r2SCAN on r2SCAN+rVV10 geometries run on amorphous HfO2 with a surface OH density of 6.7 nm⁻², surface Hf atom (bonded to 6 O, and to Br of the adsorbate; 3.1 Å below the adsorbate-free surface's top heavy atom) beside intact adsorbed HfBr4, areal coverage of 0.84 per square nanometer (remark: one small patch, and a learned potential made the glass) finished: ground-state Bader charge of Hf = 2.64 e, final-state partial charge on Hf from Bader analysis, including the charge of the core hole = 2.77 e
r²SCAN run on cubic Rh (Fm-3m), Hf on Rh's site at the intrinsic stacking fault on (111) finished: Q_Bader(Hf), site nearest the fault plane = 1.76 e, nearest-neighbour distance of Hf at the site closest to the fault plane = 2.704 angstrom, Bader charge of Hf far from the fault = 1.76 e, distance between Hf and its closest neighboring atom, far from the fault = 2.706 angstrom, relaxation volume Ω_rel in the bulk-like region distant from the fault = 5.6 Å³
r²SCAN run on monoclinic HfO2(010) sandwiched between TiN(001) electrodes, Hf atom (bonded to 7 O at 2.06 to 2.35 Å and 1 N at 2.68 Å; 2.7 Å into the monoclinic HfO2(010) from the electrode's outer plane) in a stack (remark: one small model of the interface; the stack has a lower, rebuilt form) finished: ground-state Bader charge of Hf = 2.71 e, electron accumulation on the atom upon its core ionization, counted over bands within approx. 1 eV of the Fermi level = 0.48
r2SCAN on r2SCAN+rVV10 geometries run on Si0.5Ge0.5(100)-(2×1), with one H on each dimer atom, Hf atom (bonded to H and 4 Br) of intact adsorbed HfBr4, coverage 0.82 per nm² (remark: one random arrangement of the alloy) finished: ground-state Bader charge of Hf = 2.16 e
r²SCAN run on HfZrO4 (Pc), C on O's site next to C on O's site, polar orthorhombic phase, Hf and Zr in alternate (001) planes, charge 0, on the O site with 2 Hf at 2.12 to 2.24 Å and 2 Zr at 2.15 to 2.26 Å and the O site with 2 Hf at 2.13 to 2.25 Å and 2 Zr at 2.13 to 2.26 Å finished: Bader atomic charge at a single Hf site (distance to defect centre: 5.2 Å) = 2.65 e, Bader atomic charge at a single Zr site (distance to defect centre: 5.4 Å) = 2.67 e
r²SCAN run on cubic Mo (Im-3m), Hf on Mo's site at the coherent twin boundary on (112) finished: Q_Bader(Hf), site nearest the fault plane = 1.20 e, nearest-neighbour distance of Hf at the site closest to the fault plane = 2.791 angstrom, Bader charge of Hf far from the fault = 1.18 e, distance between Hf and its closest neighboring atom, far from the fault = 2.775 angstrom, relaxation volume Ω_rel in the bulk-like region distant from the fault = 4.2 Å³
r2SCAN on r2SCAN+rVV10 geometries run on α-cristobalite SiO2(101) with 4.9 single silanols per nm², Hf atom (in C3H10HfNO2; bonded to 2 O and N, and to 2 O of the surface) of the adsorbed product of the step O-Hf(NEtMe)2(OH)* + H2O → O-Hf(NEtMe)(OH)2* + HNEtMe (earlier: Hf(NEtMe)4 binds at O-H and loses NEtMe as HNEtMe, then H2O replaces the grafted group's NEtMe with OH, releasing HNEtMe), coverage 0.61 per nm² (remark: the product may have lower forms) finished: ground-state Bader charge of Hf = 2.54 e, final-state partial charge on Hf from Bader analysis, including the charge of the core hole = 2.66 e, ΔN_Bader of the adsorbate (core-hole state minus ground state, overestimates charge transfer) = 0.27
r²SCAN run on amorphous HfO2 layer between (001)-oriented Ti3AlC electrodes, Hf atom (bonded to 5 O at 2.05 to 2.15 Å; 2.2 Å from the defect's centre; 2.8 Å into the amorphous HfO2 from the electrode's outer plane) at an O vacancy (1.8 Å into the amorphous HfO2 from the electrode's outer plane) in a stack (remark: one small model of the interface; the stack's own moments are left out) finished: ground-state Bader charge of Hf = 2.48 e, electron accumulation on the atom upon its core ionization, counted over bands within approx. 1 eV of the Fermi level = 0.68
r2SCAN on r2SCAN+rVV10 geometries run on p(2×2) asymmetric-dimer reconstruction of clean Si(100), Hf atom (in Cl3Hf; bonded to 3 Cl, and to 2 Si of the surface) of the adsorbed product of the step HfCl4 → HfCl3* + Cl*, areal coverage of 0.85 per square nanometer (remark: the product may have lower forms) finished: ground-state Bader charge of Hf = 2.11 e
r2SCAN on r2SCAN+rVV10 geometries run on (0001) surface of 4H-SiC with every top-layer Si atom terminated by a single OH, Hf atom (bonded to 4 F, and to 3 O of the surface) of intact adsorbed HfF4, areal coverage of 1.02 per square nanometer (remark: an idealized termination) finished: ground-state Bader charge of Hf = 2.76 e, final-state partial charge on Hf from Bader analysis, including the charge of the core hole = 3.00 e, ΔN_Bader of the adsorbate (core-hole state minus ground state, overestimates charge transfer) = 0.25
r2SCAN on r2SCAN+rVV10 geometries run on clean α-Al2O3(0001) surface, Hf atom (bonded to 4 Cl, and to 3 O of the surface) of intact adsorbed HfCl4, areal coverage of 0.73 per square nanometer (remark: at best metastable, as a reacted form is lower) finished: ground-state Bader charge of Hf = 2.50 e, final-state partial charge on Hf from Bader analysis, including the charge of the core hole = 2.52 e, ΔN_Bader of the adsorbate (core-hole state minus ground state, overestimates charge transfer) = 0.42
r2SCAN on r2SCAN+rVV10 geometries run on β-Si3N4(0001) with 6.0 NH2 and 6.0 NH per nm², Hf atom (in C6H23HfN6Ti; bonded to 3 N, and to 4 N of the surface) of the adsorbed product of the step Hf-N-H* + Ti(NMe2)4 → Hf-N-Ti(NMe2)3* + HNMe2 (earlier: HfCl4 binds at N-H and loses Cl as HCl, then NH3 replaces the grafted group's Cl with NH2, releasing HCl (three times)), coverage 0.67 per nm² (remark: the product may have lower forms) finished: ground-state Bader charge of Hf = 2.48 e, final-state partial charge on Hf from Bader analysis, including the charge of the core hole = 2.51 e, ΔN_Bader of the adsorbate (core-hole state minus ground state, overestimates charge transfer) = 0.42
r2SCAN+rVV10 run on one Hf atom on free-standing monolayer GaS with one S vacancy in the upper face, where it lands from above finished: net Bader charge of Hf = 1.39 e, Hirshfeld atomic spin moment, Hf = 0.00 Bohr magnetons, net spin moment = 0 Bohr magnetons, shortest Hf-S distance = 2.58 angstrom, shortest Hf-Ga distance = 2.58 angstrom
r²SCAN run on o-phase Hf0.5Zr0.5O2 with W(001) top and bottom electrodes, Hf atom (bonded to 7 O at 2.05 to 2.41 Å; 5.4 Å into the orthorhombic Hf0.5Zr0.5O2 from the electrode's outer plane that the polarization points away from) in a stack (remark: one small model of the interface) finished: ground-state Bader charge of Hf = 2.74 e
r2SCAN on r2SCAN+rVV10 geometries run on clean (100)-oriented MgO surface, Hf atom (bonded to 4 Cl, and to O of the surface) of intact adsorbed HfCl4, areal coverage of 0.71 per square nanometer (remark: a bond of the surface opens) finished: ground-state Bader charge of Hf = 2.39 e
r2SCAN on r2SCAN+rVV10 geometries run on adsorbate-free Cu(111), Hf atom (bonded to 4 O, and to 2 Cu of the surface) of intact adsorbed Hf(OMe)4, areal coverage of 1.14 per square nanometer finished: ground-state Bader charge of Hf = 2.47 e, final-state partial charge on Hf from Bader analysis, including the charge of the core hole = 2.38 e, ΔN_Bader of the adsorbate (core-hole state minus ground state, overestimates charge transfer) = 0.81
r²SCAN run on Hf interstitial in a-Ti42C17N41, relaxed from the largest voids, site-averaged (remark: a learned potential made the glass) finished: Bader charge of Hf at rest = 2.17 e, atomic volume of Hf at its relaxed site from Bader analysis = 12.3 Å³, magnetic moment of Hf at rest (not at a saddle point) = 0.0 Bohr magnetons, nearest-neighbour distance from Hf at its equilibrium position = 2.08 angstrom
r²SCAN run on amorphous HfO2 between TaN(001) electrodes, Hf atom (bonded to 7 O at 2.17 to 2.32 Å and 1 N at 2.39 Å; 2.7 Å into the amorphous HfO2 from the electrode's outer plane) in a stack (remark: one small model of the interface) finished: ground-state Bader charge of Hf = 2.32 e, electron accumulation on the atom upon its core ionization, counted over bands within approx. 1 eV of the Fermi level = 0.04
r2SCAN+rVV10 run on one Hf atom on free-standing monolayer 1H-WSe2 with one W vacancy, where it lands from below finished: net Bader charge of Hf = 1.86 e, Hirshfeld atomic spin moment, Hf = 0.19 Bohr magnetons, net spin moment = 2 Bohr magnetons, shortest Hf-Se distance = 2.61 angstrom, shortest Hf-W distance = 3.30 angstrom
r2SCAN on r2SCAN+rVV10 geometries run on OH/H2O-terminated GaN(0001) (3:1, one adsorbate on each top Ga atom), Hf atom (in Cl3Hf; bonded to 3 Cl, and to 3 O of the surface) of the adsorbed product of the step O-H* + HfCl4 → O-HfCl3* + HCl, areal coverage of 0.95 per square nanometer (remark: the slab has an unscreened polarization field; the surface is metastable, as it has a lower form; the product may have lower forms) finished: ground-state Bader charge of Hf = 2.55 e, final-state partial charge on Hf from Bader analysis, including the charge of the core hole = 2.60 e, ΔN_Bader of the adsorbate (core-hole state minus ground state, overestimates charge transfer) = 0.34